Calculated properties

Crystal & Symmetry & Case & Method & Remark & Result \\
\hline
Ru (elemental ruthenium) & Fm$\bar{3}$m, cubic & under hydrostatic tension & DFT (r2SCAN) & run without spin, though a magnetic state lies lower at the highest stress; past the first instability in r2SCAN & lowest phonon frequency (over a small supercell's wavevectors without the translations, negative if imaginary, at 4% mean linear strain) -2.61 THz; lowest phonon frequency (over a small supercell's wavevectors without the translations, negative if imaginary, at 8% mean linear strain) -4.80 THz; lowest phonon frequency (over a small supercell's wavevectors without the translations, negative if imaginary, at 12% mean linear strain) -5.44 THz \\
TaN (tantalum(III) nitride) & P$\bar{6}$2m, hexagonal & ε structure, uniaxial tensile stress in the [10$\bar{1}$0] direction & DFT (r2SCAN) & - & lowest phonon frequency (over a small supercell's wavevectors without the translations, negative if imaginary, at 17.5% tensile strain) 2.49 THz \\